Compound  System  Method  Remark  Result
acac loss from adsorbed MoO(acac), giving MoO* + acac*, on Mo(110)  acac: acetylacetonate  rev-vdW-DF2  this method puts whole depositions too far uphill  ΔE_r (each adsorbed species calculated separately) 0.57 eV
CH₂C(C)CH₂(a) → CH₂C(C)CH(a) + H(a) on the Ru(101̄1) facet  -  rev-vdW-DF2  not checked against measurements  ΔE_r (each adsorbed species calculated separately) -0.15 eV
the reaction NbH(Cp)* → NbH* + (Cp)* on Si-terminated NbSi2(10-12)  -  optB88-vdW//rev-vdW-DF2  this method puts whole depositions too far uphill; the surface itself rearranges  ΔE_r (each adsorbed species calculated separately) 2.11 eV
AlN(0001), with NH2 on three in four of the top Al atoms and NH3 on the rest  reaction N-H* + MoO2Cl2 → N-MoOCl2(OH)*, 1.00 nm² cell  optB88-vdW//r2SCAN+rVV10  not checked against measurements; other bonds change too; the polar slab has an unscreened field  annealed-surface reaction energy, separated reactants to adsorbed products -0.98 eV
non-crystalline sp² BN  reaction B-N + NH3 → B-NH2 + H-N of one molecule with one B-N bond, minimum from a search over such bonds  r2SCAN+rVV10  this method missed its lab check on reaction energies; the glass is a bond-switching model  overall reaction energy from the free gas molecule and guest-free glass to the product (negative if downhill) -2.81 eV
the reaction CH3CH2C* → CH3CHC* + H* on Ni-terminated δ-Ni2Si(100) (axes b < a < c)  -  r2SCAN+rVV10//rev-vdW-DF2  not checked against measurements  ΔE_r (each adsorbed species calculated separately) 0.02 eV
reaction Ni(dmap)2* → Ni(dmap)* + dmap* on Al/Ni-terminated NiAl(110)  dmap: 1-dimethylamino-2-propoxide  rev-vdW-DF2  this method puts whole depositions too far uphill  ΔE_r (each adsorbed species calculated separately) -1.38 eV
Hf₂Si₂O₅N₂ glass  reaction Hf-N + NH3 → Hf-NH2 + H-N of one molecule with one Hf-N bond, one 2.06 Å bond chosen for a low-energy saddle point, first shell 3 O + 2 N around the attacked Hf and 4 Hf around the leaving N, whose remaining bonds make angles of 94°, 103° and 136° with that bond  rev-vdW-DF2 on r2SCAN+rVV10 geometries  the same calculation in r2SCAN+rVV10 missed its lab check on reaction energies; a learned potential made the glass; other bonds change too; the search is unsure in glasses with a metal; the attacked bond doesn't fully break  overall reaction energy from the free gas molecule and guest-free glass to the product (negative if downhill) -0.41 eV
O–P bond scission of PO* to O* + P* over the Co/Si termination of CoSi(100)  -  RPBE//rev-vdW-DF2  not checked against measurements  ΔE_r (each adsorbed species calculated separately) -0.13 eV
CH₃CH₂CH₃* → CH₃CHCH₃* + H* on the Si-terminated tetragonal WSi₂(112) surface  -  r2SCAN+rVV10//rev-vdW-DF2  not checked against measurements  ΔE_r (each adsorbed species calculated separately) -1.05 eV
reaction Si3H8* → SiH3SiH2* + SiH3* on Si-terminated tetragonal MoSi2(112) precovered with 12.1 O per nm²  surface cell area 1.24 nm²  RPBE//rev-vdW-DF2  not checked against measurements; the surface itself rearranges; the layer has a lower arrangement that the search missed; may include a further rebuilding of the surface  ΔE_r (each adsorbed species calculated separately) 0.43 eV
reaction AlH2(Cp)* → AlH(Cp)* + H* on Al/Rh-terminated RhAl(110)  -  optB88-vdW//rev-vdW-DF2  this method puts whole depositions too far uphill  ΔE_r (each adsorbed species calculated separately) 0.01 eV